First-principles data

## KCuMgCl5 (C2/c)
r2SCAN+U+rVV10 results
magnetic moment: 0.00 μ_B/atom

## VTl3Cl7 (Cm)
r2SCAN+U+rVV10 results
magnetic moment: 0.09 μ_B/atom